Computed values

When a Ga atom (with a share of the trapped electrons; neighbours O at 1.87, 1.92 and 1.98 Å; nearest metal Ga at 2.56 Å; 1.45 Å from the defect) at an O vacancy (charge 0; the missing O was bonded to 2 Ga and 1 Zn; nearest metals Ga at 1.4 Å, Ga at 1.6 Å, Zn at 2.4 Å, Ga at 3.1 Å and Ga at 3.3 Å) in amorphous gallium-zinc oxide (2:1 Ga:Zn) is calculated with DFT-r2SCAN (remark: not checked against measurements; a learned potential made the glass; with the core hole its sign may differ), the initial-state Ga 1s core-level binding energy shift relative to the Ga average in the defect-free film is 0.32 eV and the initial-state contribution to the Ga 1s binding energy shift, referenced to the same atom with no defect present is 0.12 eV. We ran DFT-r2SCAN on a Ga atom (neighbours O at 1.85, 1.87, 1.90 and 1.90 Å; nearest metal Ga at 3.08 Å) in a-InGaZnO (In:Ga:Zn = 1:4:1) (defect-free, quenched sample 5) (remark: not checked against measurements; a learned potential made the glass) and found that its initial-state Ga 1s core-level binding energy shift relative to the Ga average in the defect-free film is 0.27 eV. When a Ga atom (bonded to 4 O; 2.57 Å from the defect) at an O vacancy holding two H (charge +2; as one H on metal and a hydroxyl; the missing O was bonded to 1 Ga and 3 Zn; nearest metals Ga at 1.7 Å, Zn at 2.3 Å, Zn at 2.8 Å, Zn at 3.0 Å and Zn at 3.4 Å) in amorphous Ga-Zn oxide (Ga:Zn = 1:2) is calculated with DFT-r2SCAN (remark: not checked against measurements; a learned potential made the glass; without the cell's charged background, about 0.2 eV higher per unit of positive charge; with the core hole its sign may differ), the initial-state Ga 1s core-level binding energy shift relative to the Ga average in the defect-free film is 0.03 eV and the initial-state contribution to the Ga 1s binding energy shift, referenced to the same atom with no defect present is 0.57 eV. When a Ga atom (bonded to 5 O; 3.58 Å from the defect) at an O vacancy (charge 0; the missing O was bonded to 3 Ga; nearest metals Ga at 1.5 Å, Ga at 1.6 Å, Ga at 2.1 Å, Ga at 3.6 Å and Ga at 3.7 Å) in amorphous gallium-zinc oxide (5:1 Ga:Zn) is calculated with DFT-r2SCAN (remark: not checked against measurements; a learned potential made the glass; with the core hole its sign may differ), the initial-state Ga 1s core-level binding energy shift relative to the Ga average in the defect-free film is 0.08 eV and the initial-state contribution to the Ga 1s binding energy shift, referenced to the same atom with no defect present is 0.05 eV. We ran DFT-r2SCAN on a Ga atom (with a share of the trapped electrons; neighbours O at 1.89, 1.91, 2.05 and 2.10 Å; nearest metal In at 3.05 Å; 1.62 Å from the defect) at an O vacancy (charge 0; the missing O was bonded to 3 In and 1 Ga; nearest metals Ga at 1.6 Å, In at 2.0 Å, In at 2.3 Å, In at 2.7 Å and Ga at 3.4 Å) in amorphous indium-gallium oxide (3:1 In:Ga) (remark: not checked against measurements; a learned potential made the glass; it may ionize in a larger cell; with the core hole its sign may differ) and found that its initial-state Ga 1s core-level binding energy shift relative to the Ga average in the defect-free film is 0.15 eV and its initial-state contribution to the Ga 1s binding energy shift, referenced to the same atom with no defect present is 0.46 eV. We ran DFT-r2SCAN on a Ga atom (bonded to 4 O; 3.82 Å from the defect) at an O vacancy holding one H (charge +1; as H on metal; the missing O was bonded to 1 In and 2 Zn; nearest metals Zn at 1.8 Å, In at 2.0 Å, Zn at 2.6 Å, Zn at 3.4 Å and Zn at 3.4 Å) in amorphous In-Ga-Zn oxide (In:Ga:Zn = 2:1:3) (remark: not checked against measurements; a learned potential made the glass; without the cell's charged background, about 0.2 eV higher per unit of positive charge; with the core hole its sign may differ) and found that its initial-state Ga 1s core-level binding energy shift relative to the Ga average in the defect-free film is 0.07 eV and its initial-state contribution to the Ga 1s binding energy shift, referenced to the same atom with no defect present is 0.07 eV. When a Ga atom (bonded to 4 O; 3.99 Å from the defect) at interstitial H (charge +1; as a hydroxyl; nearest metals Ga at 2.6 Å, In at 2.7 Å, In at 2.7 Å, Zn at 3.2 Å and Ga at 3.2 Å) in a-InGaZnO (In:Ga:Zn = 2:3:1) is calculated with DFT-r2SCAN (remark: not checked against measurements; a learned potential made the glass; includes a lasting rearrangement of the glass; without the cell's charged background, about 0.2 eV higher per unit of positive charge; with the core hole its sign may differ), the initial-state Ga 1s core-level binding energy shift relative to the Ga average in the defect-free film is 0.11 eV and the initial-state contribution to the Ga 1s binding energy shift, referenced to the same atom with no defect present is 0.03 eV. When a Ga atom (neighbours O at 1.78, 1.83, 1.85 and 1.95 Å; nearest metal Ga at 3.00 Å; 3.45 Å from the defect) at interstitial H (charge +1; as a hydroxyl; nearest metals In at 2.6 Å, In at 2.6 Å, In at 2.6 Å, Zn at 2.7 Å and Zn at 3.0 Å) in a-InGaZnO4 (cooling rate 3 K/ps) is calculated with DFT-r2SCAN (remark: not checked against measurements; a learned potential made the glass; without the cell's charged background, about 0.2 eV higher per unit of positive charge; with the core hole its sign may differ), the initial-state Ga 1s core-level binding energy shift relative to the Ga average in the defect-free film is 0.17 eV and the initial-state contribution to the Ga 1s binding energy shift, referenced to the same atom with no defect present is 0.43 eV.